Simulation summary

At the DFT (r2SCAN) level, AgAu7Ga2Sb2 (space group I4/mmm) shows a silver 4d density of states at the Fermi energy per eV per silver atom of 0.041, a gold 5d density of states at the Fermi energy per eV per gold atom of 0.11, a gallium 4s density of states at the Fermi energy per eV per gallium atom of 0.061, a gallium 4p density of states at the Fermi energy per eV per gallium atom of 0.55, an antimony 5s density of states at the Fermi energy per eV per antimony atom of 0.045 and an antimony 5p density of states at the Fermi energy per eV per antimony atom of 0.68.
At the DFT (r2SCAN) level, SrCaMg (space group Pnma, no. 62) shows a strontium 4d density of states at the Fermi energy per eV per strontium atom of 1.42 and a calcium 3d density of states at the Fermi energy per eV per calcium atom of 0.88.